Computed values

Calculations on In2Ga2AlAs5 (Imm2) (+1.2% biaxial strain in the (001) plane) with DFT (PBEsol) yield an energy relative to the unstrained cell of 1.955 meV/atom and a mean in-plane stress, positive in tension of 1.074 GPa.
Calculations on Ge<sub>2</sub>N<sub>2</sub>O (Cmc2<sub>1</sub>, No. 36) (+2% biaxial strain in (100), no Poisson relaxation) with PET-MAD-S 1.6 (machine-learned potential) yield an energy relative to the unstrained cell of 6.673 meV/atom and a mean in-plane stress, positive in tension of 3.963 GPa.
With r2SCAN meta-GGA, we obtain for Ta<sub>2</sub>V<sub>3</sub>Si (P6<sub>3</sub>/mmc, No. 194) (biaxially strained by +4.5% in the (0001) plane) (remark: doubtful) an energy relative to the unstrained cell of 42.67 meV/atom.
With r2SCAN+D3(BJ), we obtain for ordered Hf<sub>0.75</sub>Ti<sub>0.25</sub>Se<sub>2</sub> (C2/m, No. 12) (strained +4.5% in shear between [100] and [010]) an energy relative to the unstrained cell of 1.946 meV/atom and a shear stress of 0.562 GPa.
Calculations on LaPtInSi<sub>2</sub> (Pmm2, No. 25) (+1% [100] uniaxial strain) with PET-OMat-S (machine-learned potential) yield an energy relative to the unstrained cell of 0.615 meV/atom and a uniaxial stress, positive in tension of 0.932 GPa.
Calculations on ordered HgSe<sub>0.5</sub>Te<sub>0.5</sub> (P-4m2, No. 115) (strained +3.6% in shear between [110] and [001]) with Stillinger-Weber (force field) yield an energy relative to the unstrained cell of 2.472 meV/atom and a shear stress of 0.718 GPa.
With MEAM (force field), we obtain for MoPt2-type VNi<sub>2</sub> (+3% [100] uniaxial strain) an energy relative to the unstrained cell of 6.120 meV/atom and a uniaxial stress, positive in tension of 5.298 GPa.
Calculations on Ga3AlP3As (Cm) (-3% uniaxial strain along [010]) with GFN1-xTB (tight binding) yield an energy relative to the unstrained cell of 6.597 meV/atom and a uniaxial stress, positive in tension of -3.224 GPa.